Simulation summary

Crystal  Space group  System  Method  Remark  Result
clean Ta(110) surface  -  Mg atom (in C10H8Mg; bonded to 7 C, and to 3 Ta of the surface) of reacted MgCp2 (split into C10H8Mg (on Ta) and 2 × H (on Ta)), coverage 0.81 per nm²  PBEsol ΔSCF on r²SCAN+rVV10 geometries  not checked against measurements; other products may be lower  core-level Mg 2p3/2 binding-energy shift (relative to Mg bonded to 10 C in gaseous MgCp2, after adding the adsorbate-free surface's work function) -1.36 eV
clean Cu(111) surface  -  one impact of a neutral 5 eV F atom, incident along the normal, on a line that passes 0.71 Å from Cu at the top and 1.90 Å from Cu at the top, slab at 0 K, depths below the host's highest atom, negative above it  r²SCAN molecular dynamics  the total energy wasn't well conserved; one trajectory, not a mean  potential energy change at 44.3 fs -2.22 eV; potential energy change at 53.5 fs -1.36 eV; potential energy change at 159.4 fs 0.00 eV; potential energy change at 336.9 fs -1.38 eV; potential energy change at 482.2 fs -1.67 eV; potential energy change at 686.2 fs -2.13 eV
wurtzite GaN  P6_3mc  W_Ga, charge +1, spin 1, about C3v symmetry, nucleus: N with 4 Ga at 1.93 to 1.96 Å, 4.48 Å from the atom with the most spin, mean of 6 alike  PBEsol on HSE06 geometries  -  isotropic ¹⁴N hfcc 0.90 MHz; dipolar hyperfine coupling T of ¹⁴N (A∥ = A_iso + 2T) 0.12 MHz; CQ(¹⁴N) 0.08 MHz; site spin magnetisation (Voronoi-cell integration) 0.004 electrons
amorphous InGaZnO_x (In/Ga/Zn molar ratio 2/3/1)  -  O atom (bonded to 1 In and 2 Ga; 3.67 Å from the defect) at an O vacancy holding one H (charge +1; as H on metal; the missing O was bonded to 1 In and 2 Ga; nearest metals Ga at 1.8 Å, In at 2.2 Å, Ga at 2.5 Å, Ga at 3.4 Å and Ga at 3.8 Å)  r2SCAN meta-GGA  such values missed their lab check; a learned potential made the glass  ¹⁷O quadrupolar coupling constant C_Q 4.05 MHz; quadrupolar asymmetry 0.33
a free-standing (100) film of 6 cation layers cut from antipolar orthorhombic (Pbca) Hf0.5Zr0.5O2  -  indexed on a 10.0 × 5.2 × 5.1 Å cell, Hf and Zr in alternate planes, with 2 NH3 taken up on each face per 27 Å² cell  r²SCAN+rVV10  not checked against measurements  layer-averaged cation Bader charge (cation layer 1 from the surface, mean of top and bottom) 2.61 e; layer-averaged cation Bader charge (cation layer 2 from the surface, mean of top and bottom) 2.66 e; layer-averaged cation Bader charge (cation layer 3 from the surface, mean of top and bottom) 2.67 e
gas-phase reaction between MoO2Br2 and HBr yielding the addition product MoO(OH)Br3  -  -  transition-state theory with Eckart tunneling on PBE0-D3(BJ)//ωB97X-D3(BJ)  not checked against measurements; part of the path wasn't followed, so the barrier may be higher; may be far slower at low pressure  log10 k at 100 °C (high-pressure limit, k in cm³ molecule⁻¹ s⁻¹) -20.0; log10 k at 200 °C (high-pressure limit, k in cm³ molecule⁻¹ s⁻¹) -18.7; log10 k at 300 °C (high-pressure limit, k in cm³ molecule⁻¹ s⁻¹) -17.8; log10 k at 400 °C (high-pressure limit, k in cm³ molecule⁻¹ s⁻¹) -17.1
gaseous FeF(CO)  -  name: carbonylfluoroiron  binary-encounter-Bethe (BEB) theory on G0W0 levels//ωB97X-D3(BJ)  not checked against measurements  total electron impact ionisation cross-section at 10 eV 0.0969 Å²; total electron impact ionisation cross-section at 12 eV 0.320 Å²; total electron impact ionisation cross-section at 15 eV 0.941 Å²; total electron impact ionisation cross-section at 20 eV 2.33 Å²; total electron impact ionisation cross-section at 30 eV 4.66 Å²; total electron impact ionisation cross-section at 50 eV 6.98 Å²
polar orthorhombic (Pca21) ZrO2 with Ge on 6.25% of the cation sites and Ce on 6.25% of the cation sites  -  stress-free, one quasi-random Zr28Ge2Ce2O64 cell  r²SCAN+rVV10  -  ECN(Ge) 5.2; average bond distance of Ge to its bonded neighbors 1.912 Å; ECN(Zr) 6.4; average bond distance of Zr to its bonded neighbors 2.135 Å; ECN(Ce) 6.6; average bond distance of Ce to its bonded neighbors 2.256 Å
amorphous LaAlO3  -  reaction Al-O + NH3 → Al-NH2 + H-O of one molecule with one Al-O bond, at one 1.76 Å bond picked as typical, with the attacked Al bonded to 4 O, and the leaving O to 2 Al and 1 La at angles of 120° and 134° to the bond  r²SCAN on r²SCAN+rVV10 geometries  barely checked against measurements; a learned potential made the glass; other bonds change too; probably about 0.2 eV too low, to judge by coupled cluster on molecules; the search is unsure in glasses with a metal; the attacked bond doesn't fully break  ETS (vs. free gas + empty glass) 2.22 eV; barrier height from the molecule's lowest-energy configuration adjacent to the bond 0.19 eV
amorphous InGaZnO_x (In/Ga/Zn molar ratio 1/3/6)  -  Zn atom (bonded to 4 O; 3.54 Å from the defect) at an O vacancy holding one H (charge -1; as H on metal; the missing O was bonded to 1 In, 1 Ga and 2 Zn; nearest metals Zn at 1.9 Å, Zn at 2.0 Å, Ga at 2.0 Å, In at 2.2 Å and Zn at 2.8 Å)  r2SCAN meta-GGA  not checked against measurements; a learned potential made the glass; it may ionize in a larger cell; metals trap two of the electrons, and in HSE06 such forms are almost never as stable as charge +1; without the cell's charged background, about 0.2 eV higher per unit of positive charge; with the core hole its sign may differ  initial-state contribution to the Zn 1s binding energy shift from the average over Zn atoms in the defect-free film -0.33 eV; initial-state ΔBE(Zn 1s) vs. the same atom without the defect -0.07 eV
anatase-phase TiO2 in which 1 Nd and 1 Ta replace Ti atoms in a cell of 16 formula units  -  lowest arrangement found, stress-free, space group P1, the ideal anatase cell's axes a ≤ b, single domain at 0 K and fixed strain  DFT (PBEsol)  the same calculation in r2SCAN+rVV10 missed its lab check; functionals disagree over twofold along one direction; functionals disagree on whether it's polar; the cell is polar, so this may be a frozen ferroelectric's response  mean static dielectric constant ε0 42.8; static κ along the a axis 44.0; εb(0) 57.8; static relative permittivity along the c axis 26.7
Si substituting for Al at the coincidence interface of Al3Sc(111) with Si-terminated 3C-SiC(111)  -  most stable site, one solute atom per 1.16 nm², matched at 4:13 surface cells, rotated by 13.9°, SiC strained by 4.1% and 4.1%  r2SCAN meta-GGA  an idealized interface, with no sites tried inside the SiC  Voronoi volume VV of solute Si 17.7 Å3
aqueous cleavage of the Ge-N bond of Ge(OH)3-NHGeH3 (a cluster model of germanium oxynitride) by water  -  3 further explicit waters, in pure water, an alternative to the lowest path found, associative path  ωB97M-V/SMD//B3LYP-D4  this method missed its lab check  ΔG‡(25 °C, largest rise from reactants or any earlier minimum) 60.1 kJ/mol
MoP  P-6m2  cleavage along the (11-20) plane, WC-type structure, cut between atomic planes 1.62 Å apart, with Mo and P outermost on both sides  r2SCAN meta-GGA  r2SCAN probably overstates the clean faces' magnetism  traction at a rigid opening displacement of 1.4 Å 18.3 GPa; traction at a rigid opening displacement of 1.9 Å 8.91 GPa; traction at a rigid opening displacement of 2.6 Å 3.56 GPa; traction at a rigid opening displacement of 3.6 Å 0.92 GPa
LiNbO3-type LiTaO3  -  Ag_Ta  DD-RSH-CAM  -  dNN(Ag–O) at q = -4 2.20 Å; Ag dopant offset from the lattice site at q = -4 0.19 Å
HfSiO4  I4_1/amd  B_Si–Si_Hf, charge -2, spin 1/2, about Cs symmetry, nucleus: Hf with 8 O at 2.10 to 2.32 Å, 3.34 Å from the atom with the most spin, mean of 2 alike  PBEsol on HSE06 geometries  the isotropic part lacks core polarization  A_iso(¹⁷⁷Hf) -1.63 MHz; ¹⁷⁷Hf anisotropic hyperfine parameter b (A∥ = a + 2b) -0.14 MHz
reaction NiCp(NO)* → Ni(cyclo[CCHCHCHCH])(NO)* + H* on Al-terminated Ni2Al3(10-11)  -  -  optB88-vdW//rev-vdW-DF2  the same calculation in rev-vdW-DF2 missed its lab check; it probably has a faster way to split; only an estimate, as no saddle converged; further bonds break past the saddle  activation barrier relative to the adsorbed reactant 0.45 eV; TS energy vs. gas-phase reactant -3.02 eV
the reaction SiH3CH3* → SiH2CH3* + H* on Si-terminated TaSi2(10-12) precovered with 3.9 N(CH3)2 per nm²  -  1.53 nm² cell  rev-vdW-DF2  this method missed its lab check on clean surfaces' barriers; an adsorbed state may be short-lived; the surface itself rearranges; the layer rearranges into a higher form than its reference, and a lower one may exist; getting through the layer probably has a higher barrier  activation barrier relative to the adsorbed reactant 0.05 eV
amorphous InGaZnO_x (In/Ga/Zn molar ratio 3/2/1)  -  Zn atom (bonded to 3 O and 1 H; to 4 O without the defect; 1.82 Å from the defect) at an O vacancy holding two H (charge +2; as one H on metal and a hydroxyl; the missing O was bonded to 2 In, 1 Ga and 1 Zn; nearest metals Zn at 1.8 Å, Ga at 1.9 Å, In at 2.8 Å, In at 2.8 Å and In at 3.2 Å)  r2SCAN meta-GGA  not checked against measurements; a learned potential made the glass; without the cell's charged background, about 0.2 eV higher per unit of positive charge; with the core hole its sign may differ  initial-state contribution to the Zn 1s binding energy shift from the average over Zn atoms in the defect-free film 1.01 eV; initial-state ΔBE(Zn 1s) vs. the same atom without the defect 0.87 eV
2H-stacked WS2 (P63/mmc) in which carbon substitutes for 2.08% of the sulfur atoms (impurity density 7.7×10²⁰ cm⁻³)  -  bulk layered crystal, periodic array of neutral dopants, at the undoped r2SCAN+rVV10 lattice, no spin-orbit coupling  TASK on r²SCAN+rVV10 geometries  not checked against measurements; the valence band edge is ill-defined  doping-induced shift of the lowest sublevel of the split valence band edge -0.274 eV; spectral weight carried by the lowest component of the split valence band maximum 62 %; energy of the second-lowest VBM-derived level in the doped crystal relative to the undoped VBM 0.538 eV; SW of the 2nd-lowest VBM sublevel 34 %
C-type Y2O3  -  Ge_Y–H_i, charge -1, spin 1/2, on the Y site with 6 O at a mean 2.28 Å, about C1 symmetry, nucleus: O with 1 H at 0.99 Å and 3 Y at 2.28 to 2.38 Å, 3.23 Å from the atom with the most spin  HSE06 hybrid DFT  this charge is never the stable one  smallest-magnitude principal value of the ¹⁷O hyperfine tensor -29.9 MHz; ¹⁷O principal hyperfine coupling constant (middle by magnitude) -30.1 MHz; ¹⁷O A-tensor eigenvalue of largest magnitude -49.0 MHz; core contribution to the ¹⁷O Fermi contact term 4.63 MHz
bilayer of a-Al2O3 on top of a-InGaZnO4  -  O atom (bonded to 3 Al at 1.77 to 1.95 Å; 2.9 Å from the defect's centre; 2.7 Å into the amorphous Al2O3 from the interface) at an O vacancy with added S (charge 0; 5.3 Å into the amorphous Al2O3 from the interface) in a stack  HSE06 ΔSCF  atoms' shifts narrowly missed their lab check; one small model of the interface  O 1s core-level shift (CLS) referenced to the same atom in the defect-free cell -0.23 eV
clean (010) surface of β-Ga2O3  -  surface Ga atom (bonded to H and 3 O; level with the adsorbate-free surface's top heavy atom) beside reacted SiH(NMe2)3 (split into C4H12N2Si (on Ga and O), H (on Ga) and C2H6N (on Ga)), coverage 0.73 per nm²  PBEsol ΔSCF on r²SCAN+rVV10 geometries  its lab check passed, but had no case like this; the surface is metastable, as it has a lower form; other products may be lower  Ga 2p3/2 CLS relative to the substrate component -0.84 eV
α-cristobalite SiO2(101) with a single-silanol density of 4.9 nm⁻²  -  reaction O-Pd(acac)* + HCOOH → O-Pd(O2CH)* + Hacac (co-reactant's ligand exchange; following O-H* + Pd(acac)2 → O-Pd(acac)* + Hacac; the grafted Pd is bonded to one O and one OH of the surface), 1.63 nm² cell  HSE06-D3(BJ)//r²SCAN+rVV10 with a ωB97M-V cluster correction  r2SCAN+rVV10 missed its lab check on barriers; other bonds change too  overall Ea (max. rise from any state to a later state, incl. desorption) 1.91 eV